[r2SCAN+rVV10] SrCaRhSi in R3m, #160: resistivity times mean free path along worst axis = 41.6 ×10⁻¹⁶ Ω m²